DFT results

* amorphous InGaZnO4 (cooled at 270 K/ps), O atom (bonded to 2 In and 2 Zn; 2.64 Å from the defect) at interstitial H (charge +1; as a hydroxyl; nearest metals Ga at 2.4 Å, Zn at 2.5 Å, Zn at 2.6 Å, In at 2.9 Å and Zn at 2.9 Å): DFT (r2SCAN) (remark: not checked against measurements; a learned potential made the glass; includes a lasting rearrangement of the glass; without the cell's charged background, about 0.2 eV higher per unit of positive charge; with the core hole its sign may differ) ΔEB(O 1s, initial state) with respect to the pristine-film O average 0.09 eV, O 1s binding energy shift without final-state effects, relative to the same atom in the absence of the defect 0.14 eV